Pt5 W1 Zn4 (P4/mmm), (1 0 1) surface, slab thickness = 11.0 Å by PBEsol => density of states N(E) averaged over approximately E_F ± 0.2 eV 0.426 states/eV per atom
Np1 O5 Se1, sheet by PBEsol+U (remark: doubtful) => calculated largest energy gap near the Fermi level 2.617 eV